Calculated properties

AgGa₄InTe₈ [C2], (001) slab, terminated by half a plane of Te, with Ga, Te and Te beneath, from the bulk band edges by hybrid DFT (HSE06) → ionization energy 5.08 eV